DFT results

| Crystal | Case | Functional | Remark | Atoms-in-molecules (AIM) charge on the P undergoing attack [e] | AIM charge on the departing oxygen atom [e] |
|---|---|---|---|---|---|
| PSG with a 1:8 P:Si atomic ratio (modeled as Si32P4O74) | reaction P-O + H2 → P-H + H-O of one molecule with one P-O bond, at one 1.58 Å bond picked for a low product, with the attacked P bonded to 4 O, and the leaving O to 1 P and 1 Si at an angle of 147° to the bond, before the molecule comes | r²SCAN+rVV10 | the glass is a bond-switching model | 3.76 | -1.60 |